We ran r2SCAN+rVV10 on a Pca2_1 ZrO2 (100) slab in vacuum (6 cation layers) (polar axis ∥ c, uncapped, 1×2 cell, Zr-site Sr doping in the surface cation plane, 1 Sr and 1 O vacancy per 51 Å²) (remark: not checked against measurements) and found that its solution energy E_sol referenced to NaCl-type SrO and monoclinic ZrO2 is -0.617 eV per Sr and its Δ(E_vac,near − E_vac,far) on doping (faces near to and far from the dopants) is -1.21 eV.
When an isolated slab with 6 metal-atom layers built from bulk P42/nmc Hf0.5Zr0.5O2 in the (101) orientation (indexed on a 3.6 × 3.6 × 5.2 Å cell, Hf and Zr in alternate planes, bare, doped with 1 Sr for Hf and 1 O vacancy per 45 Å² cell, dopants in the middle layers) is calculated with PBEsol on r2SCAN+rVV10 geometries (remark: not checked against measurements; the doped film is only metastable), the solution energy E_sol referenced to NaCl-type SrO and monoclinic HfO2 is 1.130 eV per Sr and the absolute value of the change in the vacuum potential jump on dopant incorporation is 0.12 eV.